cubic MgLa2Al(110) surface [#225], film 8.1 angstroms in thickness by PBEsol (remark: doubtful) -> D(E) averaged from about 0.2 eV below to about 0.2 eV above E_F 0.986 states/eV per atom
monoclinic NiAu5In4(110) surface [#12], film 11.8 angstroms in thickness by SG4 -> D(E) averaged from about 0.2 eV below to about 0.2 eV above E_F 0.436 states/eV per atom
Sc3GeN [P4/mbm], (100) surface, 6.1 Å film by r²SCAN -> D(E) averaged from about 0.2 eV below to about 0.2 eV above E_F 1.041 states/eV per atom
tetragonal Ti5MoZn4(110) surface [#123], film 8.9 angstroms in thickness by PBEsol -> D(E) averaged from about 0.2 eV below to about 0.2 eV above E_F 1.166 states/eV per atom
ScAgSn [P63mc] by r²SCAN -> D(E) averaged from about 0.2 eV below to about 0.2 eV above E_F 0.201 states/eV per atom
orthorhombic Nb3CN2(001) surface [#71], film 14.1 angstroms in thickness by r²SCAN -> D(E) averaged from about 0.2 eV below to about 0.2 eV above E_F 0.424 states/eV per atom
tetragonal MgSc3In2(110) surface [#123], film 5.0 angstroms in thickness by SCAN+rVV10 -> D(E) averaged from about 0.2 eV below to about 0.2 eV above E_F 1.098 states/eV per atom
tetragonal BaPd2Ag4 [#139] by r²SCAN -> D(E) averaged from about 0.2 eV below to about 0.2 eV above E_F 0.306 states/eV per atom
monoclinic V2Sn3Se10 [#12], nanosheet, 1 layer thick by r²SCAN -> D(E) averaged from about 0.2 eV below to about 0.2 eV above E_F 0.293 states/eV per atom, spin polarization near the Fermi level 73.74 %, largest atomic spin magnetic moment 1.332 μ_B
rhombohedral Pt3Cu [#166] by r²SCAN -> D(E) averaged from about 0.2 eV below to about 0.2 eV above E_F 1.131 states/eV per atom, average electron speed at the Fermi level 4.268 10⁵ m/s
tetragonal MoCo3Al2(110) surface [#123], film 3.9 angstroms in thickness by PBEsol -> D(E) averaged from about 0.2 eV below to about 0.2 eV above E_F 1.198 states/eV per atom, spin polarization near the Fermi level -21.71 %
monoclinic Sb3Se4 [#12], nanosheet, 1 layer thick by r²SCAN+D3(BJ) (remark: doubtful: the cells may differ in a second way, such as a distortion that only some of them made, so their differences needn't come from the stated change) -> D(E) averaged from about 0.2 eV below to about 0.2 eV above E_F 0.192 states/eV per atom
orthorhombic TaMoS3Se [#26], nanosheet, number of layers: 2 by HSE06+D3(BJ) -> D(E) averaged from about 0.2 eV below to about 0.2 eV above E_F 0.274 states/eV per atom
orthorhombic YGe(100) surface [#62], film 11.8 angstroms in thickness by r²SCAN+rVV10 -> D(E) averaged from about 0.2 eV below to about 0.2 eV above E_F 0.637 states/eV per atom
cubic MoFe2Al [#225] by PBEsol (remark: not the ground state) -> D(E) averaged from about 0.2 eV below to about 0.2 eV above E_F 0.926 states/eV per atom, average electron speed at the Fermi level 1.852 10⁵ m/s, spin polarization near the Fermi level 80.47 %, largest atomic spin magnetic moment 0.449 μ_B
tetragonal SrCo2Sb2(101) surface [#139], film 12.0 angstroms in thickness by HISS -> D(E) averaged from about 0.2 eV below to about 0.2 eV above E_F 0.163 states/eV per atom, spin polarization near the Fermi level 40.85 %, largest atomic spin magnetic moment 1.949 μ_B
HfTiNbPd [P4mm] by r²SCAN -> D(E) averaged from about 0.2 eV below to about 0.2 eV above E_F 0.845 states/eV per atom, average electron speed at the Fermi level 3.996 10⁵ m/s
rhombohedral Pt2NiAl4 [#166] by HSE06 -> D(E) averaged from about 0.2 eV below to about 0.2 eV above E_F 0.335 states/eV per atom
TiTaWRu [P4mm], (110) surface, 17.7 Å film by HSE06 -> D(E) averaged from about 0.2 eV below to about 0.2 eV above E_F 0.594 states/eV per atom
CaPt2Ga2 [I4/mmm], (100) surface, 6.1 Å film by HSEsol (remark: doubtful) -> D(E) averaged from about 0.2 eV below to about 0.2 eV above E_F 0.268 states/eV per atom
hexagonal BaGa(11-20) surface [#194], film 11.2 angstroms in thickness by HSEsol -> D(E) averaged from about 0.2 eV below to about 0.2 eV above E_F 0.828 states/eV per atom
MoRh4Pt4 [I4/mmm] by PBEsol -> D(E) averaged from about 0.2 eV below to about 0.2 eV above E_F 0.965 states/eV per atom, Hill-averaged shear modulus G_H 147.8 GPa, E_VRH 380.2 GPa, elastic stiffness coefficient c11 509.8 GPa, elastic stiffness coefficient c12 154.9 GPa, elastic stiffness coefficient c13 226.5 GPa
tetragonal V4CrMn(110) surface [#123], film 6.1 angstroms in thickness by r²SCAN+rVV10 -> D(E) averaged from about 0.2 eV below to about 0.2 eV above E_F 1.319 states/eV per atom
Nb2WMo8 [C2/m], (001) surface, 13.6 Å film by HSE06 -> D(E) averaged from about 0.2 eV below to about 0.2 eV above E_F 0.586 states/eV per atom
tetragonal WCr(001) surface [#129], film 6.0 angstroms in thickness by r²SCAN+rVV10 -> D(E) averaged from about 0.2 eV below to about 0.2 eV above E_F 1.141 states/eV per atom
tetragonal CaIrSn(100) surface [#129], film 4.4 angstroms in thickness by PBEsol -> D(E) averaged from about 0.2 eV below to about 0.2 eV above E_F 0.902 states/eV per atom
hexagonal La3RhAl3Ge2 [#189] by r²SCAN+D3(BJ)-ATM+SOC -> D(E) averaged from about 0.2 eV below to about 0.2 eV above E_F 0.330 states/eV per atom
tetragonal Sc3SiN [#127] by r²SCAN -> D(E) averaged from about 0.2 eV below to about 0.2 eV above E_F 0.820 states/eV per atom
cubic HfIrCuAl [#216] by PBEsol -> D(E) averaged from about 0.2 eV below to about 0.2 eV above E_F 0.598 states/eV per atom, average electron speed at the Fermi level 4.151 10⁵ m/s, Hill-averaged shear modulus G_H 40.88 GPa, E_VRH 114.3 GPa, elastic stiffness coefficient c11 216.7 GPa, elastic stiffness coefficient c12 172.8 GPa
Zr2AgIn [P4/mmm], (110) surface, 8.8 Å film by r²SCAN (remark: doubtful) -> D(E) averaged from about 0.2 eV below to about 0.2 eV above E_F 1.113 states/eV per atom
orthorhombic IrCuAl2(110) surface [#67], film 8.6 angstroms in thickness by rev-vdW-DF2 -> D(E) averaged from about 0.2 eV below to about 0.2 eV above E_F 0.379 states/eV per atom
hexagonal Hf3IrAl3Si2(10-10) surface [#189], film 17.0 angstroms in thickness by MGGAC -> D(E) averaged from about 0.2 eV below to about 0.2 eV above E_F 0.476 states/eV per atom